Calculated properties

Li4Cd2PbSn in #166, neutral lithium vacancy defect (Vac_Li) (14-fold site), 32-atom supercell, referenced to the pure elements / PET-OMAD-S (machine-learned potential) / formation enthalpy 0.94 eV
MgCdSn2O6 in #146 / r2SCAN+D3(BJ) / calculated max. energy gap near EF 2.473 eV / calculated energy of the lowest unoccupied state relative to the highest occupied state 2.473 eV
cubic Laves phase HfZn2, vanadium substitutional on hafnium, sublattice concentration 1/8 / GGA-PBEsol (remark: doubtful) / energy of substitution 0.48 eV
TaWSi4 in #65, (0 1 0) surface, 8.0 Å thick layer / GGA-PBEsol / electron work function 4.31 eV
ZrHfS2Se2 in #164 / PBE+D3(BJ) / unit cell dimension a 3.680 Å / c lattice constant 11.77 Å
SnBiSbSe4 in #160, chlorine substitutional on selenium (Cl_Se) (next to 3 Bi and 3 Sb), sublattice concentration 1/16 / rev-vdW-DF2 / energy of substitution -0.18 eV
PdS2 in #61, neutral palladium vacancy defect (Vac_Pd), supercell of 24 atoms / GGA-PBE (remark: doubtful: the average over energy may be far from the value at the Fermi level itself, and can even change the other way) / electronic density of states near the Fermi level (within about 0.4 eV) 0.276 states/eV per atom
alpha-AgGaO2 in #166, (10-10) surface, 4.3 Å thick layer / GGA-PBEsol / E_surf 1.88 J/m^2
CsCl-type CsBr in #221, tellurium substitutional on bromine (Te_Br), sublattice concentration 1/16 / r²SCAN / total spin magnetic moment of the cell 1 Bohr magnetons / largest local magnetic moment (spin contribution) 0.439 Bohr magnetons
In4AlGaP4As2 in #21 / GGA-PBEsol / harmonic mean of the directional hole effective masses 0.125 m0 / polycrystalline shear modulus in the Voigt-Reuss-Hill approximation 33.99 GPa / isotropic Young's modulus in the Voigt–Reuss–Hill (VRH) scheme 87.46 GPa / maximum zone-centre phonon frequency ω_max of the modelled cell 382.6 cm-1 / mixing energy relative to In2GaP2As and In2AlP2As in the I-4m2 structure 0.700 meV/atom
ordered Ba0.5Sr0.5O in #166, (11-20) surface, 7.6 Å thick layer / r²SCAN / E_surf 0.93 J/m^2
TiAl2 in #65, (0 1 0) surface, 6.1 Å thick layer / GGA-PBE / electron work function 4.22 eV
AuSbO4 in #15 / GGA-PBE (remark: doubtful) / harmonic mean of the directional hole effective masses 4.088 m0
ThCr2Si2-type BaPd2As2 in #139, (1 0 0) surface, 4.5 Å thick layer / GGA-PBE (remark: doubtful: it includes the strain energy of another functional's geometry) / E_surf 0.65 J/m^2
PbGeCSi in #156 / MACE-MPA-0 (machine-learned potential) / ΔEf 0.60 eV per atom
IrPdGe in #129, (1 0 0) surface, 3.8 Å thick layer / SevenNet-l3i5 (machine-learned potential) / E_surf 1.31 J/m^2
Ga4AlZn3 in Imm2 / GGA-PBE / volume per atom 18.5 A^3/atom
GeSi2C2Sn in #119, neutral carbon vacancy defect (Vac_C), 30-atom supercell, referenced to the pure elements / GGA-PBEsol / formation enthalpy -0.43 eV
Sb2Se2Te in R3m, sheet, 3 layers / HSE03 (remark: doubtful) / conduction band minimum below the vacuum level 4.21 eV
rhombohedral BaTiO3, antimony substitutional on titanium (Sb_Ti), sublattice concentration 1/7 / AM05 (remark: doubtful: it includes the strain energy of another functional's geometry) / energy of substitution 7.03 eV
MoTe4Br in #2 / SevenNet-l3i5+D3(BJ) (machine-learned potential) / volume per atom 29.1 A^3/atom
Rb2Sc2Bi2S in #139 / GGA-PBE / electronic density of states near the Fermi level (within about 0.4 eV) 0.286 states/eV per atom
delafossite AgCrO2 in R-3m, (10-10) surface, 5.2 Å film / GGA-PBE (remark: not the ground state) / avg. NN distance rNN 1.924 Å / geometric slab thickness excluding atomic radii 4.903 Å / shortest nearest-neighbor distance 1.681 Å
LiAlS2 in #160, (11-20) surface, 9.5 Å thick layer / GGA-PBE / calculated Eg^dir 2.333 eV